Formula	Space group	Theory	Remark	Result
MgHfO3	R3c	DFT (r2SCAN)	signs depend on the cell's orientation	piezoelectric stress coefficient (e15) 0.62 C/m²; piezoelectric stress coefficient (e22) 0.35 C/m²; piezoelectric stress coefficient (e31) -0.68 C/m²; piezoelectric stress coefficient (e33) -0.35 C/m²
In4CdP4Se	#160	r²SCAN+rVV10 and r²SCAN	signs depend on the cell's orientation	piezoelectric stress coefficient (e15) -0.05 C/m²; piezoelectric stress coefficient (e22) -0.07 C/m²; piezoelectric stress coefficient (e31) -0.06 C/m²; piezoelectric stress coefficient (e33) 0.11 C/m²
AlSbO4 (aluminum antimonate)	#109	DFT (r2SCAN)	signs depend on the cell's orientation	piezoelectric stress coefficient (e15) -0.04 C/m²; piezoelectric stress coefficient (e31) 0.05 C/m²; piezoelectric stress coefficient (e33) -0.02 C/m²
Ga2MgTeSe3	#1	r²SCAN+rVV10 and r²SCAN	signs depend on the cell's orientation	piezoelectric stress coefficient (e31) 0.00 C/m²; piezoelectric stress coefficient (e32) 0.04 C/m²; piezoelectric stress coefficient (e33) -0.02 C/m²; piezoelectric stress coefficient (e34) 0.01 C/m²; piezoelectric stress coefficient (e35) -0.05 C/m²; piezoelectric stress coefficient (e36) 0.16 C/m²
TiCrO3	#1	r²SCAN+U and HSE06	signs depend on the cell's orientation	piezoelectric stress coefficient (e31) 0.09 C/m²; piezoelectric stress coefficient (e32) -0.13 C/m²; piezoelectric stress coefficient (e33) 0.16 C/m²; piezoelectric stress coefficient (e34) -0.06 C/m²; piezoelectric stress coefficient (e35) -0.22 C/m²; piezoelectric stress coefficient (e36) -0.09 C/m²
BiScO3 (bismuth scandate)	#160	DFT (r2SCAN)	signs depend on the cell's orientation	piezoelectric stress coefficient (e15) 1.65 C/m²; piezoelectric stress coefficient (e22) -0.49 C/m²; piezoelectric stress coefficient (e31) 1.21 C/m²; piezoelectric stress coefficient (e33) 1.13 C/m²
C12H22CaO14 (calcium gluconate)	#5	r²SCAN+rVV10 and r²SCAN	signs depend on the cell's orientation	piezoelectric stress coefficient (e34) 0.07 C/m²; piezoelectric stress coefficient (e36) -0.05 C/m²
SbP5	#8	r²SCAN+rVV10 and r²SCAN	signs depend on the cell's orientation	piezoelectric stress coefficient (e31) 0.07 C/m²; piezoelectric stress coefficient (e32) -0.02 C/m²; piezoelectric stress coefficient (e33) -0.17 C/m²; piezoelectric stress coefficient (e35) 0.05 C/m²
W3Ca2O8	#8	r²SCAN+U	signs depend on the cell's orientation	piezoelectric stress coefficient (e11) -0.19 C/m²; piezoelectric stress coefficient (e12) 0.06 C/m²; piezoelectric stress coefficient (e13) 0.41 C/m²; piezoelectric stress coefficient (e15) 0.24 C/m²; piezoelectric stress coefficient (e24) -0.06 C/m²; piezoelectric stress coefficient (e26) -0.10 C/m²
Zn2MnTaO6	P1	r²SCAN+U and HSE06	signs depend on the cell's orientation	piezoelectric stress coefficient (e31) 0.99 C/m²; piezoelectric stress coefficient (e32) 0.77 C/m²; piezoelectric stress coefficient (e33) -0.93 C/m²; piezoelectric stress coefficient (e34) -0.37 C/m²; piezoelectric stress coefficient (e35) -0.17 C/m²; piezoelectric stress coefficient (e36) -0.11 C/m²
InSnVF6	P1	r²SCAN+U+rVV10 and HSE06	signs depend on the cell's orientation	piezoelectric stress coefficient (e21) -0.01 C/m²; piezoelectric stress coefficient (e22) -0.24 C/m²; piezoelectric stress coefficient (e23) 0.04 C/m²; piezoelectric stress coefficient (e24) 0.00 C/m²; piezoelectric stress coefficient (e25) 0.26 C/m²; piezoelectric stress coefficient (e26) 0.19 C/m²
AlScCO	#186	DFT (r2SCAN)	signs depend on the cell's orientation	piezoelectric stress coefficient (e15) -0.24 C/m²; piezoelectric stress coefficient (e31) -0.48 C/m²; piezoelectric stress coefficient (e33) 1.49 C/m²
SnMn2CaO6	#146	r²SCAN+U and HSE06	signs depend on the cell's orientation	piezoelectric stress coefficient (e11) -0.09 C/m²; piezoelectric stress coefficient (e14) -0.23 C/m²; piezoelectric stress coefficient (e15) 0.29 C/m²; piezoelectric stress coefficient (e22) -0.10 C/m²; piezoelectric stress coefficient (e31) 0.24 C/m²; piezoelectric stress coefficient (e33) 1.19 C/m²
AlInZnS4	#82	DFT (r2SCAN)	signs depend on the cell's orientation	piezoelectric stress coefficient (e14) 0.22 C/m²; piezoelectric stress coefficient (e15) 0.08 C/m²; piezoelectric stress coefficient (e31) 0.05 C/m²; piezoelectric stress coefficient (e36) 0.26 C/m²
Ag3WO3F3	R3	DFT (r2SCAN)	signs depend on the cell's orientation	piezoelectric stress coefficient (e11) 0.11 C/m²; piezoelectric stress coefficient (e14) 0.19 C/m²; piezoelectric stress coefficient (e15) -0.35 C/m²; piezoelectric stress coefficient (e22) -0.12 C/m²; piezoelectric stress coefficient (e31) -0.97 C/m²; piezoelectric stress coefficient (e33) -0.19 C/m²
VMnMg2O6	#1	r²SCAN+U and HSE06	signs depend on the cell's orientation	piezoelectric stress coefficient (e31) -0.50 C/m²; piezoelectric stress coefficient (e32) -1.01 C/m²; piezoelectric stress coefficient (e33) -2.18 C/m²; piezoelectric stress coefficient (e34) -0.36 C/m²; piezoelectric stress coefficient (e35) 0.17 C/m²; piezoelectric stress coefficient (e36) 0.24 C/m²
Tl2HgSnTe4	I-42m	r²SCAN+rVV10 and r²SCAN	signs depend on the cell's orientation	piezoelectric stress coefficient (e14) 0.15 C/m²; piezoelectric stress coefficient (e36) 0.16 C/m²
KZnCO3F	#188	DFT (r2SCAN)	signs depend on the cell's orientation	piezoelectric stress coefficient (e22) -0.10 C/m²
Ti3MgLa2Sr2O12	#1	DFT (r2SCAN)	signs depend on the cell's orientation	piezoelectric stress coefficient (e31) -0.60 C/m²; piezoelectric stress coefficient (e32) 0.58 C/m²; piezoelectric stress coefficient (e33) -0.03 C/m²; piezoelectric stress coefficient (e34) -0.44 C/m²; piezoelectric stress coefficient (e35) -0.32 C/m²; piezoelectric stress coefficient (e36) -0.22 C/m²
Ti3O3N2	#8	DFT (r2SCAN)	signs depend on the cell's orientation	piezoelectric stress coefficient (e11) -0.13 C/m²; piezoelectric stress coefficient (e12) -0.01 C/m²; piezoelectric stress coefficient (e13) 0.33 C/m²; piezoelectric stress coefficient (e15) 0.08 C/m²; piezoelectric stress coefficient (e24) 0.22 C/m²; piezoelectric stress coefficient (e26) 0.09 C/m²
ordered Hf0.75Zr0.25O2	#1	DFT (r2SCAN)	signs depend on the cell's orientation	piezoelectric stress coefficient (e11) -0.02 C/m²; piezoelectric stress coefficient (e12) -0.03 C/m²; piezoelectric stress coefficient (e13) 0.07 C/m²; piezoelectric stress coefficient (e14) 0.01 C/m²; piezoelectric stress coefficient (e15) -0.01 C/m²; piezoelectric stress coefficient (e16) 0.66 C/m²
MgCaBaP2	#36	r²SCAN+rVV10 and r²SCAN	signs depend on the cell's orientation	piezoelectric stress coefficient (e15) 0.07 C/m²; piezoelectric stress coefficient (e24) 0.24 C/m²; piezoelectric stress coefficient (e31) -0.11 C/m²; piezoelectric stress coefficient (e32) 0.55 C/m²; piezoelectric stress coefficient (e33) -0.69 C/m²
Cu2WSe4 (copper tungsten selenide)	#121	r²SCAN+rVV10 and r²SCAN	signs depend on the cell's orientation	piezoelectric stress coefficient (e14) -0.06 C/m²; piezoelectric stress coefficient (e36) 0.05 C/m²
ordered In0.5Ga0.5N	#26	DFT (r2SCAN)	signs depend on the cell's orientation	piezoelectric stress coefficient (e15) 0.39 C/m²; piezoelectric stress coefficient (e24) 0.38 C/m²; piezoelectric stress coefficient (e31) 0.46 C/m²; piezoelectric stress coefficient (e32) 0.56 C/m²; piezoelectric stress coefficient (e33) -1.01 C/m²